Simulation summary

[HISS + transition-state theory with r2SCAN prefactors] V_O–2H complex in amorphous InGaZnO4 (quench rate 3 K/ps), site average (remark: a learned potential made the glass; not checked against measurements; in r2SCAN it would probably ionise first at some sites): log10 of the lowest-barrier hop's rate per second (charge 0, H moves among the metals, at 100 °C) = 2.0
[r2SCAN + transition-state theory] Cl interstitial in amorphous In-Zn-O (In:Zn = 1:3), site average (remark: a learned potential made the glass; not checked against measurements; a lower hop is often missed; one hop doesn't show how mobile it is): log10 of the lowest-barrier hop's rate per second (charge -1, Cl moves to another place, at 100 °C) = -4.9, log10 of the lowest-barrier hop's rate per second (charge -1, Cl moves to another place, at 250 °C) = 0.1, log10 of the lowest-barrier hop's rate per second (charge -1, Cl moves to another place, at 400 °C) = 2.8